amorphous InGaZnO4 (cooled at 270 K/ps), O atom (bonded to 1 In, 1 Ga and 1 Zn at 1.80 to 2.13 Å), defect-free, quenched sample 6
functional: LAK on r2SCAN geometries
remark: such values missed their lab check; a learned potential made the glass
nuclear quadrupole coupling constant C_Q of ¹⁷O: 4.09 MHz